DFT results

We ran r²SCAN+SOC on Ba2Pt8As [Cm] and found that its density of states within about 0.4 eV of the Fermi energy is 0.515 states/eV per atom.

We ran HSE12 on the (110) surface plane of orthorhombic CuHf$_{3}$C [Cmcm] (d$_{slab}$ = 6.3 Å) and found that its work function φ is 3.13 eV.

When Ir substituting for Si in SiO2 [P6322] (1 in 12) is calculated with HSE06 hybrid DFT (remark: doubtful), the calculated width of the largest electronic gap close to E$_{F}$ is 2.386 eV. In the lab, undoped SiO2 (quartz, P3121) shows a band gap of 9.0 eV (approximate).

When Pd3Sn4 [C2/m] is calculated with DFT (PBEsol), the V/N is 20.8 Å³ per atom.

When the (110) surface of Hf4RhIn [P4/mmm] (9.1 Å film) is calculated with r2SCAN meta-GGA, the density of states within about 0.2 eV of the Fermi energy is 0.771 states/eV per atom.

When the (101) surface plane of tetragonal PtMo$_{4}$Ta$_{5}$ [P4/mmm] (d$_{slab}$ = 12.6 Å) is calculated with EAM (force field), the surface energy σ is 2.47 J m⁻².

When monoclinic FeZr$_{2}$Si$_{2}$ [C2/m] is calculated with r2SCAN meta-GGA, the a-axis lattice constant is 9.866 angstrom, the lattice constant b is 3.902 angstrom and the lattice parameter c is 9.465 angstrom.

We ran r2SCAN meta-GGA on hexagonal RuPbO$_{3}$ [P6$_{3}$mc] and found that its density of states within about 0.4 eV of the Fermi energy is 0.571 states/eV per atom.

When rhombohedral Hf$_{2}$CSe [R3m] is calculated with r²SCAN+SOC, the density of states within about 0.2 eV of the Fermi energy is 0.114 states/eV per atom.

We ran DFT (PBEsol) on a neutral Ga-on-Sb antisite defect (next to 1 Ga and 3 In) in monoclinic Ga$_{3}$In$_{3}$As$_{4}$Sb$_{2}$ [Pm] (24-atom supercell, referenced to the pure elements) (remark: doubtful) and found that its ΔE$_{f}$ is 0.77 eV.

We ran DFT (PBEsol) on cubic ZnRhRuV [F$\bar{4}$3m] and found that its density of states within about 0.4 eV of the Fermi energy is 0.487 states/eV per atom.

When tetragonal CoLaGeN [P4/nmm] is calculated with rev-vdW-DF2 (remark: doubtful: it includes the strain energy of another functional's geometry), the E$_{f}$ is -0.91 eV per atom.